Simulation summary

Compound; Space group; Method; Result
YTa3N6; P21/m; HSE06; "theoretical smallest direct gap 1.30 eV; bandgap calculated with spin–orbit coupling (SOC) 1.29 eV"
Rb2Na2Bi2Ge2O7(CO3)2; C2; r²SCAN; theoretical smallest direct gap 3.40 eV
δ-Gd2Si2O7; Pnma; HSE06; theoretical smallest direct gap 6.91 eV
Ga2SeO6; P42/mnm; HSE06; "theoretical smallest direct gap 2.35 eV; bandgap calculated with spin–orbit coupling (SOC) 2.35 eV"
Gd3YO6; R-3; HSE06; theoretical smallest direct gap 5.52 eV
KCuZrTeSe2; Cmcm; HSE06; "theoretical smallest direct gap 0.45 eV; bandgap calculated with spin–orbit coupling (SOC) 0.35 eV"
Ca4As2O; Pnma; HSE06; "theoretical smallest direct gap 1.38 eV; bandgap calculated with spin–orbit coupling (SOC) 1.37 eV"
ZnGa2SiN4; Pmn21; HSE06; "theoretical smallest direct gap 4.20 eV; bandgap calculated with spin–orbit coupling (SOC) 4.14 eV; crystallographic density D_x 5.54 g/cm³; ΔE vs. competing phases 1 meV atom⁻¹"
Cu3OCl; P213; HSE06; theoretical smallest direct gap 2.75 eV
MnBe2P2; P-4m2; HSE06; theoretical smallest direct gap 1.63 eV
Sr2CO4; Pnma; HSE06; theoretical smallest direct gap 7.22 eV
LuNpO4; I41/amd; HSE06; "theoretical smallest direct gap 2.68 eV; crystallographic density D_x 10.84 g/cm³; ΔE vs. competing phases 63 meV atom⁻¹"
Ca2Bi2O7; Imma; HSE06; theoretical smallest direct gap 1.90 eV
LiMoO2(AsO4); Pna21; HSE06; "theoretical smallest direct gap 4.53 eV; bandgap calculated with spin–orbit coupling (SOC) 4.39 eV"
Fe2VAl; I4/mmm; HSE06; theoretical smallest direct gap 1.15 eV
BePtBr6; Cm; HSE06; "theoretical smallest direct gap 1.52 eV; bandgap calculated with spin–orbit coupling (SOC) 1.34 eV"